{"formula": "CHNH2 adsorbed on Mo(110)", "xc": "rev-vdW-DF2", "nearest-neighbour C_ads–Mo_surf distance [angstrom]": 2.13, "nearest-neighbour H_ads–Mo_surf distance [angstrom]": 2.03, "nearest-neighbour N_ads–Mo_surf distance [angstrom]": 2.24, "intra-adsorbate C–H bond length [angstrom]": 1.16, "intra-adsorbate C–N bond length [angstrom]": 1.44, "longest intra-adsorbate N-H bond length [angstrom]": 1.03}